Calculations on MoNbO5 (P4/n, no. 85) (on the lattice of VMoO5) with PBEsol+DMFT yield a maximum long-time d-shell magnetic moment in the paramagnetic phase of 0.419 Bohr magnetons, a max. instantaneous d moment of 1.599 Bohr magnetons and a ratio of the quasiparticle effective mass to the band mass of 1.342.
With DFT (PBEsol), we obtain for Pb4GeS5 (I4) (-0.8% biaxial strain in the (001) plane) a cell volume per atom of 24.3 A^3/atom.
With SevenNet-0+D3(BJ) (machine-learned potential), we obtain for stannite Cu2ZnGeSe4 (I-42m) (+2% biaxial strain in the (100) plane) a strain-induced change in total energy of 2.468 meV atom⁻¹ and a ⟨σ_∥⟩ (tension positive) of 0.920 GPa.
With DFT (PBEsol), we obtain for copper molybdate (C2/c, no. 15) a net spin moment of 0.14 μ_B/atom.